Computed values

formula & space group & measured & theory & ΔH$_f$ [eV atom⁻¹] \\
\hline
CaF2 & Pnnm & CaF2 (fluorite, Fm-3m): formation enthalpy = -1219.6 kJ/mol (298.15 K) & PBEsol+D3 & -4.19 \\